First-principles data

Q: What does one-shot HSE06 on r2SCAN+rVV10 orbitals and geometries give for a free-standing (101) film of 5 cation layers cut from tetragonal (P42/nmc) ZrO2 (indexed on a 3.6 × 3.6 × 5.2 Å cell, with 1 × (O added as a peroxide) on each face per 45 Å² cell) (remark: not checked against measurements; the k-mesh can miss a band edge)?
A: The electron affinity from the bulk CBM, averaged over both surfaces is 3.12 eV.

Q: What does DD-PBE0 give for a single Cl-for-O substitution in amorphous-phase InGaZnO₄ (where the host O had one 1.83 Å bond to Ga and two bonds to Zn of 1.93 and 1.96 Å) (remark: a learned potential made the glass; not checked against measurements; one site in one model; includes a lasting rearrangement of the glass)?
A: The transition level (1+/1−) below E_c is -0.74 eV.

Q: What does PBE0-D3(BJ)//ωB97X-D3(BJ) give for the unimolecular decomposition of OsCl₃(g) to OsCl₂(g) and Cl(g) (remark: not checked against measurements)?
A: The bond dissociation energy at 0 K is 3.25 eV.

Q: What does hybrid DFT (HSE06) give for V_N-mediated O_N diffusion in aluminum nitride (AlN) (path: the lowest for long-range travel within one plane, charge +2) (remark: the pair may not be bound; a rival form or path lies close; not checked against measurements)?
A: The activation volume for migration (positive when the barrier increases with pressure) is 2.2 Å³, the dE_m/dε for in-plane biaxial strain, (001) plane (ε > 0 in tension) is -56 meV/%, the (∂E_m/∂ε)_min over orientations, uniaxial stress along [100], tension positive is -77 meV/% and the maximum strain derivative of the migration barrier over orientations, uniaxial stress along [100] (tensile strain positive) is 76 meV/%.

Q: What does hybrid DFT (HSE06) give for a V_O defect in the vicinity of the polar-face 4H-SiC/nitrided SiO₂ interface (5.5 Å into the amorphous SiO2 from interface 1, the Si face, (0001), of 4H-SiC against nitrided SiO2, at a site bonded to 2 Si, Fermi level at the VBM of 4H-SiC, against O2 molecules) (remark: one site in one model; not converged with the cell's size; not checked against measurements)?
A: The defect formation energy in charge state +2 is 5.32 eV and the defect formation energy in charge state +1 is 6.32 eV.

Task: estimate the rev-vdW-DF2 result for the reaction CO2* → CO* + O* on Al-terminated γ-TiAl(110) (remark: not checked against measurements).
Answer: reaction energy E_rxn, non-interacting separate adsorbates -1.71 eV

Q: What does r2SCAN-D4//ωB97X-D3(BJ) give for the gas-phase ion-pair formation e⁻ + ZnEtF → ZnF⁻ + C2H5⁺ + e⁻ (remark: not checked against measurements)?
A: The 0 K thermochemical limit for the reaction is 9.21 eV.

Q: What does r2SCAN ΔSCF give for the F-Mg pair (F_O–Mg_Hf) in HZO (HfZrO₄) in Pc, No. 7 (polar orthorhombic phase, Hf and Zr in alternate (001) planes, charge -1, on the O site with 2 Hf at 2.04 to 2.13 Å and 1 Zr at 2.17 Å, atom: F with 1 Mg at 2.09 Å, 1 Hf at 2.25 Å, 1 Zr at 2.29 Å and 3 O at 2.52 to 2.68 Å, part of the defect) (remark: such values missed their lab check, which had only other elements)?
A: The F 1s core-level binding energy shift relative to substitutional F on the O site in charge state +1 is -0.88 eV, the initial-state contribution to the F 1s core-level shift relative to substitutional F on the O site in charge state +1 is -0.96 eV and the core-hole screening contribution to the F 1s binding-energy shift with respect to substitutional F_O with charge +1 is 0.08 eV.

Task: estimate the scalar-relativistic CCSD(T) result for an isolated neutral Ti–Rh atom pair (lowest-energy state found, zero impact parameter, as a function of c.m. collision energy) (remark: not checked against measurements; less sure, as one determinant describes the pair poorly).
Answer: distance of closest approach at 1 eV 1.531 Å, distance of closest approach at 3 eV 1.485 Å and distance of closest approach at 10 eV 1.381 Å

Task: estimate the DFT (r2SCAN) result for the Rh vacancy on Rh-terminated Pnma Rh2Si(100) (ideal surface with the energetically preferred termination) (remark: not checked against measurements; a lower form of the defect may exist).
Answer: E_f^eff at 300 °C (relative to stoichiometric bulk) 0.27 eV

Q: What does rev-vdW-DF2 give for Rh(acac)(cod) adsorbed on Rh(111) precovered with 5.1 H per nm² (1.57 nm² cell, acac: acetylacetonate, cod: 1,5-cyclooctadiene) (remark: this method missed its lab check on clean surfaces)?
A: The adsorption energy E_ads (negative = bound) is -2.59 eV and the change in E_ads with respect to the pristine surface (positive = less strongly bound) is 0.09 eV.

Task: estimate the PBE0-D3(BJ)//ωB97X-D3(BJ) result for the protonolysis reaction HfF₄(g) + HI(g) → HfF₃I(g) + HF(g) (remark: the same calculation in ωB97M-V missed its lab check on activation energies; the saddle lies below the separated products).
Answer: activation enthalpy ΔH‡ at 298 K for the singlet pathway from isolated reactants 20.5 kJ mol⁻¹

Q: What does r2SCAN+rVV10 give for the reaction RuO4 → RuO4 (which only trades O with the surface, and is left with no bond to it) on amorphous WO₃ with 4.1 OH/nm² (model of the native oxide on W) (1.46 nm² supercell) (remark: one patch of a glass that a learned potential made; the saddle covers only part of the step; the saddle may be that of another motion)?
A: The Bader net atomic charge of the reacting W at the saddle point is 3.08 e and the Bader net atomic charge of the reacting Ru at the saddle point is 2.43 e.

Q: What does PBE0-D3(BJ)/SMD//B3LYP-D4 with no outer waters and a literature proton hydration energy give for the aqueous deprotonation step [WO₂(C₆H₆O₇)(OH)]⁻ → [WO₂(C₆H₅O₇)(OH)]²⁻ + H⁺ (ligand, in any protonation state: citrate) (remark: the same calculation in ωB97M-V/SMD missed its lab check; the method's mean absolute error on like measurements is 4.1 log units)?
A: The acid dissociation exponent at 25 °C is 0.6.

Q: What does rev-vdW-DF2 give for the reaction 4 Al(CH3)3(g) + 1/2 [ScI3]2(g) → Al3Sc(s) + AlI3(g) + 6 C2H6(g) (remark: this method missed its lab check, putting depositions too far uphill)?
A: The ΔE_elec of reaction is -3.43 eV, the Δ_rG at 200 °C, p_i = 1 bar for every gas is -3.11 eV, the Δ_rG at 300 °C, p_i = 1 bar for every gas is -3.13 eV and the Δ_rG at 400 °C, p_i = 1 bar for every gas is -3.12 eV.

Q: What does r2SCAN + a Boltzmann size-effect model give for CaCu5-type LaCu5 in P6/mmm ((10-11) top surface, current along [-12-10], single crystal with fully diffuse surfaces) (remark: not checked against measurements; its bulk resistivity comes from a calculation that missed its lab check; the phonons aren't converged)?
A: The 295 K resistivity of a 5 nm-thick film is 48.2 μΩ cm, the 295 K resistivity of a 10 nm-thick film is 40.8 μΩ cm and the 295 K resistivity of a 20 nm-thick film is 37.0 μΩ cm.